DFT results

1. CsAg5Te3 (space group P42/mnm), Sr on Ag's site, site 4g at 0.18 0.82 0: r2SCAN+rVV10 with HSE06 band edges transition level above valence band (+1/0) 0.51 eV, transition level below conduction band (+1/0) 0.01 eV
2. Sr3GaN3 (space group P63/m, #176), Ga self-interstitial: HSE06 hybrid DFT (remark: further charges may be stable) transition level above valence band (+3/+1) 0.30 eV, transition level below conduction band (+3/+1) 1.12 eV, transition level above valence band (+1/0) 1.41 eV, transition level below conduction band (+1/0) 0.02 eV
3. MgZn3Se4 (space group I-42m), Zn on Se's site: DD-RSH-CAM transition level above valence band (+2/+1) 2.06 eV, transition level below conduction band (+2/+1) 1.32 eV, transition level above valence band (+1/0) 2.21 eV, transition level below conduction band (+1/0) 1.17 eV, transition level above valence band (0/-1) 3.08 eV, transition level below conduction band (0/-1) 0.30 eV
4. LiMg2RuH7 (space group P63/mmc), Li vacancy: DD-RSH-CAM transition level above valence band (+3/-1) 2.74 eV, transition level below conduction band (+3/-1) 3.31 eV